{"compound": "ordered InP₀.₅Sb₀.₅", "space_group": "Ima2", "method": "DFT-r2SCAN", "a-axis lattice constant [Å]": 8.806, "unit cell dimension b [Å]": 8.829, "unit cell dimension c [Å]": 12.47, "mass density [g/cm³]": 5.240, "average nearest-neighbor distance [Å]": 2.638, "shortest interatomic distance [Å]": 2.559}
{"compound": "β-Y2Si2O7", "space_group": "C2/m", "system": "Pd substituting for Y, 1 in 6", "method": "DFT-HSE06", "a-axis lattice constant [Å]": 6.756, "unit cell dimension b [Å]": 8.903, "unit cell dimension c [Å]": 4.711, "mean dopant-site bond length (CN = 6) [Å]": 2.127, "relative change in volume per atom [%]": -2.758}
{"compound": "LaYAgAl", "space_group": "P4mm", "method": "DFT-r2SCAN", "a-axis lattice constant [Å]": 3.622, "unit cell dimension c [Å]": 7.803}
{"compound": "Ag₃BiTe₄", "space_group": "C2/m", "method": "DFT-r2SCAN", "a-axis lattice constant [Å]": 11.78, "unit cell dimension b [Å]": 8.539, "unit cell dimension c [Å]": 4.438}
{"compound": "Pt₂AgGa₂", "space_group": "P4/mbm", "method": "DFT-r2SCAN", "a-axis lattice constant [Å]": 7.475, "unit cell dimension c [Å]": 2.819}
{"compound": "HfTa2MoC4", "space_group": "I-4m2", "system": "Sn substituting for Ta (site 1 of 2), 6.25% Sn", "method": "DFT-r2SCAN", "a-axis lattice constant [Å]": 4.497, "unit cell dimension c [Å]": 8.955, "mean dopant-site bond length (CN = 6) [Å]": 2.278, "relative change in volume per atom [%]": 0.877}
{"compound": "CuO", "space_group": "P4₂/mmc", "system": "tin-on-copper substitution, 1 in 16", "method": "DFT-r2SCAN", "a-axis lattice constant [Å]": 2.921, "unit cell dimension c [Å]": 5.184, "mean dopant-site bond length (CN = 4) [Å]": 2.075, "relative change in volume per atom [%]": 3.029}
{"compound": "InGaAlN₃", "space_group": "Cc", "system": "zinc-on-indium substitution, 1 in 6", "method": "DFT-r2SCAN", "a-axis lattice constant [Å]": 9.792, "unit cell dimension b [Å]": 5.638, "unit cell dimension c [Å]": 5.256, "mean dopant-site bond length (CN = 4) [Å]": 2.079, "relative change in volume per atom [%]": -1.182}